Calculated properties

Task: estimate the r2SCAN+rVV10 result for O3 on α-cristobalite SiO2(101) with 2.4 trimethylsiloxy and 2.4 OH groups per nm² (coverage 0.61 per nm², intact) (remark: one of several forms of this termination; at best metastable, as a reacted form is lower in r2SCAN+rVV10).
Answer: shortest hydrogen bond (O-H···O, from the surface's H to the acceptor) 2.03 Å and largest change in O-O bond length on adsorption 0.010 Å

Task: estimate the r2SCAN+rVV10 result for Mn2(CO)10 on the hydroxylated (0001) face of alpha-phase Al2O3 bearing 15.3 bridging OH nm⁻² (coverage 0.73 per nm², intact).
Answer: shortest hydrogen bond (O-H···O, from the surface's H to the acceptor) 2.23 Å